DFT results

hexagonal vanadium disilicide (P6_222), decohesion between adjacent (10-11) planes, C40-type, non-planar (corrugated) cut, the halves interpenetrating by 0.03 Å, both faces Si-terminated by r²SCAN (remark: r2SCAN probably overstates the clean faces' magnetism; this cut was chosen for its relaxed work, and a flat one may break fewer bonds) => traction at a rigid opening displacement of 1.4 Å 17.6 GPa, traction at a rigid opening displacement of 1.9 Å 6.35 GPa, traction at a rigid opening displacement of 2.6 Å 2.87 GPa, traction at a rigid opening displacement of 3.6 Å 1.16 GPa
cubic copper (Fm-3m), cleavage along a (100) plane doped with P at Cu sites, phosphorus sheet concentration 3.92/nm², equivalent to 1 in every 4 primitive planar cells, neutral supercell, split at an interlayer distance of 1.79 Å by r²SCAN => traction at a rigid opening displacement of 2.2 Å 4.01 GPa
cubic nickel monoaluminide (Pm-3m), decohesion between adjacent (210) planes, cleaved between atomic layers 0.64 Å apart, one surface Ni-terminated and the other Al-terminated by r²SCAN (remark: r2SCAN probably overstates the clean faces' magnetism) => traction at a rigid opening displacement of 1.4 Å 18.1 GPa, traction at a rigid opening displacement of 1.9 Å 10.6 GPa, traction at a rigid opening displacement of 2.6 Å 4.97 GPa, traction at a rigid opening displacement of 3.6 Å 1.66 GPa
trigonal silicon(IV) oxide (P3_121), decohesion between adjacent (01-11) planes, α-quartz prototype, cleavage plane between layers spaced by 0.94 Å, terminating species O on each side by r²SCAN (remark: the indices depend on the axes' setting, which may be turned 180° about c from the usual one) => traction at a rigid opening displacement of 1.4 Å 20.5 GPa, traction at a rigid opening displacement of 1.9 Å 7.92 GPa, traction at a rigid opening displacement of 2.6 Å 2.37 GPa, traction at a rigid opening displacement of 3.6 Å 0.29 GPa